r2SCAN predicts that As on Al's site in α-Al2O3 in R-3c (charge -2, atom: Al with 6 O at 1.85 to 2.23 Å, 2.7 Å from the defect) has an Al Bader charge q (ground state) of 2.47 e and a Δq_Bader(Al) relative to the pristine bulk of -0.04 e.